Simulation summary

With HSE06, we obtain for FeSb2 [I4/mcm] a net magnetization of 1.00 μB/atom.
Calculations on Rb2CrF5 [P4/mmm] (+1.5% biaxial strain in the (001) plane) with HSE03 yield a net magnetization of 0.00 μB/atom.
With HISS, we obtain for Fe2NaIO6 [R3] a net magnetization of 0.00 μB/atom.
Calculations on Co2Ti2Dy [I4/mmm] (under uniaxial strain of +1.5% in the [100] direction) with r2SCAN yield a net magnetization of 1.02 μB/atom.
Calculations on Ni2GeO4 [Fd-3m] (12 GPa) with PBEsol yield a net magnetization of 0.57 μB/atom.
With HSE06, we obtain for NiSnO3 [R-3] (-2.25% uniaxial strain along [11-20], other dimensions held) a net magnetization of 0.40 μB/atom.
Calculations on WFeCoSi [F-43m] (on the lattice of NbFeCoSi) with LDA yield a net magnetization of 0.56 μB/atom.
With r2SCAN, we obtain for Bi2TmO4Br [P4/mmm] a net magnetization of 0.25 μB/atom.
Calculations on Co2CaO6 [P-31m] (under uniaxial strain of +1.5% in the [11-20] direction) with HSE12s yield a net magnetization of 0.44 μB/atom.
When unstrained AlCu2Mn (Fm-3m) is measured, the saturation moment per atom is 1.02 μB (printed as average moment per Mn atom). Calculations on AlCu2Mn [Fm-3m] (using the MnNi2Al cell parameters) with HISS yield a net magnetization of 1.05 μB/atom.
With r²SCAN+rVV10, we obtain for Pd2Co5Mn [I4/mmm] a net magnetization of 1.75 μB/atom.
Calculations on CoTi2Si [F-43m] (using the Ti2CoGa cell parameters) with LDA yield a net magnetization of 0.71 μB/atom.
With rev-vdW-DF2, we obtain for HgMnIn2F6 [Fm-3m] a net magnetization of 0.30 μB/atom.
Calculations on Zn4FeMn [P4/mmm] (under uniaxial strain of -0.8% in the [100] direction) with r2SCAN yield a net magnetization of 1.08 μB/atom.
Calculations on CrSbF6 [R-3] (sheared by +3% between the [1-100] and [0001] axes) with r2SCAN (remark: doubtful: it relaxed to a cell whose proportions differ from the given one's by over 8%) yield a net magnetization of 0.38 μB/atom.
Calculations on CuMn2As2O8 [P-1] with rev-vdW-DF2+U yield a net magnetization of 0.85 μB/atom.